Computed values

PBEsol run on C15 PuPt2 (remark: without LO-TO splitting) finished: highest phonon wavenumber at q = 0 (without LO–TO splitting) = 236 cm⁻¹
EAM (force field) run on Co5Pd2Ni5 [C2/m] finished: bulk modulus = 168 GPa
PBEsol run on BaPbSeTe [R3m] finished: E_form = -1.14 eV per atom
PBEsol run on CaSnS2 [Imma] finished: relative energy E_rel (reference: P4/mmm ordering) = 25.36 meV atom⁻¹
PBEsol run on ZrSi5N8 [F-43m] finished: lowest ω_opt(Γ) (< 0 if imaginary) = 226.9 cm⁻¹, mean electronic dielectric constant ε_∞ = 6.422, orientationally averaged refractive index in the long-wavelength limit = 2.534, Δn (n_e − n_o) = 0.000
HSE06 run on Cu3Pb3Se5Te [P3m1], on the lattice of Sn3Pb3Se5Te finished: computed energy band gap = 0.00 eV
SCAN+rVV10 run on InB4NP4 [R3m] (remark: doubtful: the cell isn't fully relaxed) finished: mean atomic volume = 12.8 Å³/atom
OFR2 run on Al3Ga4N4P3 [Imm2] (remark: doubtful: the gap is so narrow that the bands may be crossed or inverted) finished: computed energy band gap = 0.07 eV
r2SCAN+rVV10 run on Ti6RuGa2 [P-62m] finished: average DOS within approximately ±0.2 eV of the Fermi level = 1.105 states/eV per atom
PET-OMAD-S (machine-learned potential) run on h-ZrRuP [P-62m] finished: mean atomic volume = 14.9 Å³/atom
rVV10 run on C6H22Br4N2Sn [P-1], under an applied pressure of 1 GPa finished: electron effective mass = 1.01 mₑ
HSE06 run on RhSn2 [Cmce], +1% [100] uniaxial strain (remark: doubtful: the average over energy may be far from the value at the Fermi level itself, and can even change the other way) finished: average DOS within approximately ±0.4 eV of the Fermi level = 0.288 states/eV per atom
rev-vdW-DF2 run on Ti3S3Se2Te [P3m1] finished: average DOS within approximately ±0.2 eV of the Fermi level = 0.353 states/eV per atom
PBEsol run on Zn5Ir6Al [Immm] finished: mean atomic volume = 13.4 Å³/atom
rVV10 run on MnIrCoAl [P4/nmm], +1.6% uniaxial strain along [001] finished: mean atomic volume = 13.2 Å³/atom
r2SCAN run on PtAuIn3 [P2/m] finished: mean atomic volume = 21.3 Å³/atom
N12 run on LiBa2CuAs2 [P-6m2] finished: bulk modulus = 44 GPa
PET-OMAD-S (machine-learned potential) run on Cu5Zn4Ga [P4/mmm] (remark: without LO-TO splitting) finished: highest phonon wavenumber at q = 0 (without LO–TO splitting) = 204 cm⁻¹
PBEsol run on Co3PtCu3 [R3m] finished: mean atomic volume = 11.7 Å³/atom
mBEEF run on BaVS3 [Pm-3m], under an applied pressure of 4 GPa finished: average DOS within approximately ±0.2 eV of the Fermi level = 0.683 states/eV per atom, near-E_F spin polarization = 91.66 %
r2SCAN run on Fr2ZnCdAs2 [P-6m2], biaxial ε_∥ = +0.5%, (0001) plane finished: (0001) out-of-plane strain = -0.106 %
r2SCAN run on Co4Hf2Si3Ge [Amm2] finished: crystal density = 9.335 g/cm³, mean nearest-neighbour distance = 2.345 angstrom, lattice parameter a = 5.260 angstrom, cell parameter along the b axis = 5.258 angstrom, c lattice constant = 9.643 angstrom, average Hf-site bond length (16 nearest neighbors) = 2.962 angstrom
PET-OMat-S (machine-learned potential) run on NiAgPd2In2 [P3m1], using the NiAgCu2In2 cell parameters finished: C11 = 238.4 GPa, C12 = 139.2 GPa, C13 = 106.6 GPa, C33 = 272.5 GPa, C44 = 18.51 GPa
r2SCAN0 run on Cu2InAlSe4 [Fmm2] finished: computed energy band gap = 2.12 eV